formula, space group, theory, electron band mass [m₀]
HgSbOSe, "C2, #5", GGA-PBEsol, 0.32
MgHgZnS3, "Imm2, #44", mTASK, 0.28
K2Au2I3Cl, Cm, GGA-PBEsol, 0.54
Mg2SiGePSb3, "P1, #1", r2SCAN+D3(BJ), 0.38